| Crystal | Space group | System | Functional | Surface energy [J/m2] |
|---|---|---|---|---|
| η-Mo₄Co₂C | - | (111) face | DFT-r2SCAN | 2.61 |
| MoCd₁₁As₂₄ | P2 | (010) face | r2SCAN+rVV10 | 0.66 |
| Ni₂SnSe₃ | P3̄m1 | (011̄1) face, non-spin-polarized | DFT (LDA) | 0.61 |
| PdIr7N16 | P1 | (11-1) surface | DFT-r2SCAN | 0.99 |
| Zn₇AlSn₈As₁₆ | I4̄ | (100) face | DFT-r2SCAN | 0.61 |
| LiNb₂O₅ | Cmcm | (023) face | DFT-r2SCAN | 0.88 |
| Hf2Fe3Si | P63/mmc | (20-23) surface | DFT-r2SCAN | 2.66 |
| Sc3TlN | Pm-3m | (100) surface | DFT-r2SCAN | 1.42 |
| Zr₃Al | P6₃/mmc | (303̄1) face | DFT-r2SCAN | 1.83 |
| Cu₂ZnGeTe₃S | Cm | (110) face | r2SCAN+rVV10 | 0.56 |
| Zr5Sn3C | P63/mcm | (10-10) surface | DFT-PBEsol | 1.54 |
| ThTi₂O₆ | C2/c | (111) face | DFT-r2SCAN | 0.91 |